DFT results

WMoS₄, neutral Mo monovacancy in a sheet, 36-atom cell | HSE06 | ionisation energy 6.15 eV
Ge₂STe (space group Cm, no. 8), neutral antisite Ge on the Te sublattice, under -2% of biaxial strain in the (100) plane ({0001} on the underlying hexagonal axes), 36-atom cell | PBEsol | average nearest-neighbor outward relaxation at the defect site -0.235 Å | greatest distance moved by any host atom 0.284 Å
CoPt₂NiAl₄ (space group Amm2, no. 38), Rh on the Ni site, under +1.5% of biaxial strain in the (001) plane (on the ordered crystal's own axes), 1 in 4 | PBEsol | lattice parameter along the a axis 4.331 Å | length of lattice vector b 5.698 Å | lattice constant c 8.596 Å | average bond length at the dopant site (14 nearest neighbors) 2.757 Å | change in average atomic volume 0.500 %
Sb₂STe₂ (space group R3m, no. 160) | PBE+D3(BJ) | formation enthalpy -0.17 eV atom⁻¹
Ge₃N₄ (space group I-43d, no. 220), Bi on the Ge site, 16.7% Bi | LDA (remark: doubtful) | total magnetization of the cell 0.330 μB | highest spin magnetic moment among all atomic sites 0.063 μB
Fe₂As(001) surface (space group P4/nmm, no. 129), 11.5 Å film | LDA (remark: doubtful: it includes the strain energy of another functional's geometry) | E_surf 1.52 J/m²
Fe₂O₃ (space group R-3c, no. 167) | AM05 | magnetic moment 0.40 μB per atom; vs lab value: saturation moment per atom = 0.002 μB (α (hematite), in a saturating field, along perpendicular to [111], weak ferromagnetic moment of canted antiferromagnet)
W4Re3 (space group I4mm) | LDA | formation enthalpy 0.12 eV atom⁻¹
CdZn2S2Se (space group P3m1), Al substituting for Cd, 1 in 4 | PBEsol | lattice parameter along the a axis 3.942 Å | lattice constant c 9.777 Å | average bond length at the dopant site (4 nearest neighbors) 2.370 Å | change in average atomic volume -0.387 %
TaNbN₂(11-20) surface (space group P-6m2, no. 187), 8.9 Å film | PET-OMat-S (machine-learned potential) | E_surf 2.20 J/m²
LaMn2Ge (space group R-3m) | PBEsol | electronic density of states near the Fermi level (within about 0.4 eV) 0.908 states/eV per atom
TaNbAsP (space group Pc, no. 7) | MACE-MPA-0 (machine-learned potential) | volume 16.5 Å^3/atom
Ag₅Pb₂O₆ (space group P-31m, no. 162), In on the Ag site (3-fold site), 1 in 10 | r2SCAN (remark: doubtful: the average over energy may be far from the value at the Fermi level itself, and can even change the other way) | electronic density of states near the Fermi level (within about 0.4 eV) 0.117 states/eV per atom
GeSb2Te4 (space group R3m), sheet, 1 layer | LDA (remark: doubtful) | ionisation energy 4.77 eV
InGa₂PSb₂(010) surface (space group Imm2, no. 44), 4.3 Å film | PBE+D3 | ionisation energy 4.35 eV
hexagonal close-packed Zr, neutral C in an interstitial position, 36-atom cell, from the pure elements | LDA (remark: doubtful: it includes the strain energy of another functional's geometry) | defect formation enthalpy ΔHf -1.81 eV
Hf₂ZrS₂Se₄ (space group Cm, no. 8) | MACE-MPA-0+D3(BJ) (machine-learned potential) | lowest q = 0 optical phonon frequency ν_opt (minus sign if imaginary) 50.26 cm-1
SnZrGe₂Si₂N₈ (space group Pm, no. 6), Al on the Ge site (site 1 of 2), 1 in 6 | r2SCAN+D3(BJ) (remark: doubtful: it includes the strain energy of another functional's geometry) | substitution energy E_sub -1.27 eV
KLaRuO₄ (space group I4mm, no. 107), under +3% of biaxial strain in the (001) plane | PBEsol | lattice parameter along the a axis 3.970 Å | lattice constant c 12.27 Å
MgCd₂ZnO₄ (space group R3m, no. 160) | PBEsol | lattice parameter along the a axis 3.371 Å | lattice constant c 34.01 Å
Hf₂Ta₃NbC₆ (space group P2/m, no. 10) | r2SCAN | lattice parameter along the a axis 5.536 Å | length of lattice vector b 3.198 Å | lattice constant c 7.821 Å
MgAlInTiN₄ (space group P3m1, no. 156) | PET-OMAD-S (machine-learned potential) | formation enthalpy -0.83 eV atom⁻¹
HfZr₂TiO₈ (space group I-4, no. 82), neutral Zr monovacancy (8-fold site), 24-atom cell, from the pure elements | PBEsol (remark: doubtful: the run may have ended in a false, metastable or unconverged electronic or spin state) | defect formation enthalpy ΔHf 16.95 eV
MgC₂(001) surface (space group I4/mmm, no. 139), 11.2 Å film | LDA (remark: doubtful: it includes the strain energy of another functional's geometry) | E_surf 1.27 J/m²
Janus PtSSe (space group P3m1) | PBE (remark: doubtful: it includes the strain energy of another functional's geometry) | formation enthalpy -0.33 eV atom⁻¹
B₅AlSb₆ (space group P3m1, no. 156), Ge on the B site (site 3 of 5), 1 in 20 | PBEsol (remark: doubtful) | electronic density of states near the Fermi level (within about 0.4 eV) 0.140 states/eV per atom
FeS₂, slab cut parallel to the (001) plane, about 8 Å thick, with Te for the outermost S | HSEsol | electron affinity (EA) 3.98 eV
MoNi(110) surface (space group P4/mmm, no. 123), 5.5 Å film | rSCAN | calculated bandgap 0.00 eV
PbMoO₄ (space group C2/c, no. 15), neutral Mo monovacancy, 24-atom cell | PBE | calculated largest gap near EF 0.451 eV | calculated E_gap (HOMO-LUMO) 0.394 eV
B₆P₅As (space group Cm, no. 8), S on the P site (site 4 of 5), 1 in 15 | r2SCAN (remark: doubtful) | substitution energy E_sub 1.89 eV
TiSiC2 (space group R3m), (11-20) surface, 6.3 Å film | PBEsol | mean nearest-neighbour (NN) spacing 1.876 Å | film thickness (nucleus to nucleus) 4.984 Å | shortest interatomic distance d_min 1.809 Å
TiPtSe₄ (space group P-3m1, no. 164), Sc on the Ti site, 1 in 4 | r2SCAN+rVV10 | electronic density of states near the Fermi level (within about 0.4 eV) 0.175 states/eV per atom